When Hf₂MoVN₂ (Pm) is calculated with DFT (r2SCAN), the volume is 13.1 Å³ per atom. When BaCaF₂ (R3̄m) is calculated with DFT-PBEsol, the volume is 25.5 Å³ per atom.